First-principles data

Ta<sub>2</sub>LiNaS<sub>4</sub> (P-3m1, #164), biaxially strained by -0.5% in the (0001) plane by HSE → calculated E<sub>gap</sub> 1.06 eV
LaAcCs<sub>2</sub>TeS<sub>3</sub> (Pm, #6), at the lattice parameters of Cs<sub>2</sub>AcLaSeS<sub>3</sub> by PBEsol0 → calculated E<sub>gap</sub> 3.22 eV
Al<sub>4</sub>Cr (Im-3m, #229) by HISS → calculated E<sub>gap</sub> 0.22 eV
GaInP<sub>2</sub> (P3m1, #156) by LDA → calculated E<sub>gap</sub> 0.63 eV; vs observed: GaInP2 (phase not stated): band gap 1.8 eV
InAuNi (Imma, #74), +1% [010] uniaxial strain by HSE → calculated E<sub>gap</sub> 0.00 eV
Cd<sub>4</sub>MgSeTe<sub>4</sub> (R3m, #160) by GGA-PBEsol → calculated E<sub>gap</sub> 0.49 eV
BeNaSb (P-6m2, #187) by ωB97X → calculated E<sub>gap</sub> 4.52 eV
InAlZnTi<sub>3</sub> (I4/mmm, #139) by HSE12s → calculated E<sub>gap</sub> 0.00 eV
Ga<sub>4</sub>SrBaO<sub>8</sub> (P-31m, #162), at the lattice parameters of BaSrAl<sub>4</sub>O<sub>8</sub> by HSE → calculated E<sub>gap</sub> 4.92 eV
Be<sub>4</sub>SO<sub>3</sub> (Amm2, #38), biaxially strained by -1% in the (001) plane by optB86b-vdW → calculated E<sub>gap</sub> 2.95 eV
V<sub>4</sub>S<sub>3</sub>O<sub>3</sub> (C2, #5) by GGA-PBEsol → calculated E<sub>gap</sub> 0.00 eV
C40 CrSi2 (P6222) by r²SCAN → calculated E<sub>gap</sub> 0.57 eV; vs observed: band gap 0.3 eV (300 K)
Li2Cu (I4/mmm) by HSE12s → calculated E<sub>gap</sub> 0.00 eV
RbCuSeTe2 (C2/c), on the lattice of RbAuSeTe2 by LDA → calculated E<sub>gap</sub> 0.00 eV
Cu<sub>2</sub>AgPS<sub>4</sub> (Pmn2<sub>1</sub>, #31), +1.6% [010] uniaxial strain by r²SCANh → calculated E<sub>gap</sub> 2.27 eV
Ni<sub>2</sub>YLa (Pm, #6) by PBEsol+DMFT → calculated E<sub>gap</sub> 0.00 eV